Crystal & Case & Method & Remark & Core-level Zr 3d5/2 binding-energy shift (relative to the substrate's own line) [eV] & Initial-state part of the Zr 3d5/2 shift (relative to the substrate's own line) [eV] & Final-state (screening) part of the Zr 3d5/2 shift (relative to the substrate's own line) [eV] \\
\hline
hydroxylated (1̄11) surface of monoclinic ZrO₂ with 4.5 bridging OH groups per nm² & surface Zr atom (bonded to 6 O, and to N of the adsorbate; 1.1 Å below the adsorbate-free surface's top heavy atom) beside the adsorbed product of the step O-H* + Ta(NtBu)(NEt2)3 → O-Ta(NtBu)(NEt2)2* + HNEt2, surface concentration Γ = 0.75 nm⁻² & r²SCAN ΔSCF on r²SCAN+rVV10 geometries & its lab check passed, but had no case like this; the product may have lower forms; less sure for a transition metal in a compound & 0.00 & 0.10 & -0.10 \\